DFT results

At the DD-RSH-CAM level, Ti replacing Ga (TiGa) in zincblende gallium monophosphide shows a r_min(Ti–P), charge state q = +1 of 2.37 Å, a Ti off-site displacement, q = +1 of 0.10 Å, a r_min(Ti–P), charge state q = 0 of 2.40 Å, a Ti off-site displacement, q = 0 of 0.09 Å, a r_min(Ti–P), charge state q = -1 of 2.42 Å and a Ti off-site displacement, q = -1 of 0.03 Å.
According to r2SCAN+rVV10, Ti in an interstitial position (Ti_i) in cubic indium monophosphide [F-43m] has a r_min(Ti–P), charge state q = +3 of 2.45 Å, a r_min(Ti–P), charge state q = +2 of 2.46 Å and a r_min(Ti–In), charge state q = +1 of 2.76 Å.